Computed values

Formula, Space group, System, Method, Remark, Result
Cu3Au-type Ni3Sn, -, "Re substituting for Sn, 1 in 8", r2SCAN meta-GGA, -, substitution energy 0.82 eV
sodalite-type Ca4Al6O13, -, "S_O (3-fold site), x_S = 3.85%", DD-RSH-CAM, -, calculated maximum bandgap in the neighbourhood of the Fermi energy 6.988 eV; calculated occupied-unoccupied gap 6.988 eV
URh2Ge2, "P4/nmm, No. 129", -, HSE03, not the ground state, electronic density of states near the Fermi level (within about 0.2 eV) 0.390 states/eV per atom; spin polarization around the Fermi energy 11.72 %; maximum site-projected spin moment 2.150 Bohr magnetons
Ca3Lu4O9, R3, -, HSE06 hybrid DFT, -, calculated maximum bandgap in the neighbourhood of the Fermi energy 5.354 eV; calculated occupied-unoccupied gap 5.354 eV
Zr2Ta2MoC5, "Imm2, No. 44", "(010)-oriented surface, 6.8 Å slab", GGA-PBEsol, -, electronic density of states near the Fermi level (within about 0.2 eV) 0.348 states/eV per atom
Sc8PdCu2, C2/m, -, SG4, doubtful: it includes the strain energy of another functional's geometry, formation energy from the elements -0.24 eV/atom
YSc2Al, P4mm, "(110) surface, 4.7 Å film", DFT-LDA, -, electronic density of states near the Fermi level (within about 0.2 eV) 1.611 states/eV per atom
MnFe3CoNi, "P4mm, No. 99", "(110)-oriented surface, 3.5 Å slab", HSE06 hybrid DFT, -, electronic density of states near the Fermi level (within about 0.2 eV) 0.297 states/eV per atom; maximum site-projected spin moment 4.100 Bohr magnetons
TaMo4CN4, P3m1, "neutral N vacancy (site 3 of 4), 40-atom cell", r2SCAN meta-GGA, -, average outward displacement of the defect's nearest neighbors -0.006 angstrom; maximum atomic displacement in the host lattice 0.094 angstrom
Mo3S3SeTe2, "Cm, No. 8", "2D sheet, layer number N = 1", HSE12s, doubtful, conduction-band effective mass 0.66 m0
Ba3ZnN2O, "P4/mmm, No. 123", -, GW (G0W0@r2SCAN), -, calculated maximum bandgap in the neighbourhood of the Fermi energy 0.759 eV; calculated occupied-unoccupied gap 0.759 eV
Mg2CuInSe4, "Cm, No. 8", "Sn_In, 1-in-6 replacement", GGA-PBEsol, doubtful, net spin magnetic moment per cell 0.266 Bohr magnetons; maximum site-projected spin moment 0.034 Bohr magnetons
Nb2C, "P-3m1, No. 164", "Si_C, 1-in-9 replacement", r2SCAN meta-GGA, -, electronic density of states near the Fermi level (within about 0.4 eV) 0.472 states/eV per atom
CoCu3, "P-6m2, No. 187", "(11-20)-oriented surface, 7.5 Å slab", AM05, -, electronic density of states near the Fermi level (within about 0.2 eV) 0.715 states/eV per atom; maximum site-projected spin moment 1.788 Bohr magnetons
RhGaSe3, -, "Sn_Ga in a sheet, 1-in-4 replacement", HSE06 hybrid DFT, doubtful, workfunction 5.24 eV
TaW3, P4/mmm, "Sc substituting for Ta, 1 in 8", MACE-MPA-0 (machine-learned potential), -, substitution energy 1.27 eV
Sb2STe2, -, 2D sheet, rSCAN, -, calculated maximum bandgap in the neighbourhood of the Fermi energy 1.079 eV; calculated occupied-unoccupied gap 1.079 eV
Fe5Pt4Pd, P4/mmm, "(101) surface, 10.6 Å film", HSE06 hybrid DFT, doubtful: it includes the strain energy of another functional's geometry, surface energy 1.91 J/m2
Zn2MnPN4, Fmm2, "Sn substituting for P, 1 in 4", GGA-PBEsol, doubtful, net spin magnetic moment per cell 0.074 Bohr magnetons; maximum site-projected spin moment 3.424 Bohr magnetons
PdAu4Ag4, "I4/mmm, No. 139", -, HSE06 hybrid DFT, -, electronic density of states near the Fermi level (within about 0.4 eV) 0.188 states/eV per atom
CdGaAsS, "R3m, No. 160", "(11-20)-oriented surface, 16.2 Å slab", PBEsol+D3(BJ), doubtful: it includes the strain energy of another functional's geometry, surface energy 0.77 J/m2
Sr2PtZn, "P21/m, No. 11", -, r2SCAN+SOC, -, formation energy from the elements -0.62 eV/atom
LuPdPb, P-62m, -, SevenNet-l3i5 (machine-learned potential), -, stiffness matrix element C44 25.91 GPa; highest zone-center phonon frequency of the computed cell 136.7 cm^-1; ν (Hill average) 0.391; v_L (polycrystal) 3.042 km s⁻¹; shear sound speed (polycrystalline) 1.289 km s⁻¹; θ_D from the mean sound velocity 154.1 K
In4P2AsSb, "P-4m2, No. 115", -, optB88-vdW, -, calculated occupied-unoccupied gap 0.000 eV
ε-CoSi, -, "Cu_Si, 1-in-16 replacement", PET-OMat-S (machine-learned potential), -, substitution energy 1.44 eV
WO2Cl2, Cc, "sheet, 3 layers", r2SCAN meta-GGA, -, valence band maximum below the vacuum level 8.34 eV
HfZrAsP, "P-6m2, No. 187", -, HSE06 hybrid DFT, doubtful: it includes the strain energy of another functional's geometry, formation energy from the elements -1.44 eV/atom
La2GaTe, "Cmcm, No. 63", -, GGA-PBEsol, -, compression modulus 56 GPa
CaS2C2O6F6, "R-3, No. 148", -, HSE06+D3, -, average volume per atom 15.7 A^3/atom
Fe7GaAl4, P-3m1, "(10-10) surface, 10.5 Å film", HSE06 hybrid DFT, doubtful, workfunction 4.29 eV
HfSHBr, -, "In_Hf in a sheet, 1-in-9 replacement", HSE06 hybrid DFT, doubtful, net spin magnetic moment per cell 0.500 Bohr magnetons; maximum site-projected spin moment 0.037 Bohr magnetons
CrTiSiN, "R3m, No. 160", "(11-20)-oriented surface, 7.2 Å slab", r2SCAN meta-GGA, -, electronic density of states near the Fermi level (within about 0.2 eV) 0.480 states/eV per atom; spin polarization around the Fermi energy 10.63 %